crystal  symmetry  case  theory  remark  result
Pt2RuTiSi5  P3m1, #156  ε_[0001] = -0.75%, uniaxial  DFT (PBEsol)  -  electronic DOS in a window of about ±0.2 eV centered on the Fermi energy 0.363 states/eV per atom; strain energy 0.529 meV/atom; axial stress under uniaxial loading (tensile positive) -1.202 GPa
hexagonal vanadium disilicide  -  (11-20) in-plane biaxial strain of +1%  DFT (PBEsol)  -  electronic DOS in a window of about ±0.2 eV centered on the Fermi energy 0.602 states/eV per atom; strain energy 3.730 meV/atom; average in-plane stress (tensile positive) 4.625 GPa
Al5FeY3  P-62m, #189  -  PBEsol+SOC  not the ground state  electronic DOS in a window of about ±0.2 eV centered on the Fermi energy 0.834 states/eV per atom; maximum local spin moment 1.247 Bohr magnetons; max. abs. orbital moment on a single atom 0.133 Bohr magnetons
BiEu2Sb2  Immm, #71  ε_[010] = -1%, uniaxial  DFT (r2SCAN)  -  electronic DOS in a window of about ±0.2 eV centered on the Fermi energy 1.316 states/eV per atom; DOS spin polarization near EF 76.18 %; maximum local spin moment 6.477 Bohr magnetons
LaScCu2Ni2  P-3m1  -  DFT (r2SCAN)  -  electronic DOS in a window of about ±0.2 eV centered on the Fermi energy 0.605 states/eV per atom
Al6CuPtIr  P4mm, #99  -  rSCAN  -  electronic DOS in a window of about ±0.2 eV centered on the Fermi energy 0.397 states/eV per atom
ZnTa2  Fmmm, #69  ε_[010] = +2%, uniaxial  SCAN  -  electronic DOS in a window of about ±0.2 eV centered on the Fermi energy 0.719 states/eV per atom; average vF 4.728 10⁵ m/s
Al2Rh3Mo  P4/mmm, #123  +1.5% [001] uniaxial strain, lateral dimensions fixed  r²SCAN-L  doubtful: the average over energy may be far from the value at the Fermi level itself, and can even change the other way  electronic DOS in a window of about ±0.2 eV centered on the Fermi energy 0.425 states/eV per atom
AuPd2Pt  P4/mmm, #123  (001) in-plane biaxial strain of +1%  r²SCAN+SOC  -  electronic DOS in a window of about ±0.2 eV centered on the Fermi energy 1.254 states/eV per atom; average vF 2.717 10⁵ m/s; average in-plane stress (tensile positive) 1.328 GPa
HgSnSeTe  I-4m2, #119  -  mBEEF  -  electronic DOS in a window of about ±0.2 eV centered on the Fermi energy 0.286 states/eV per atom
CoCuAl  I4mm  +0.75% uniaxial strain along [100]  DFT (LDA)  -  electronic DOS in a window of about ±0.2 eV centered on the Fermi energy 0.486 states/eV per atom; average vF 3.881 10⁵ m/s
ZnPd6Ta  P4/mmm, #123  -  r²SCAN+SOC  -  electronic DOS in a window of about ±0.2 eV centered on the Fermi energy 0.362 states/eV per atom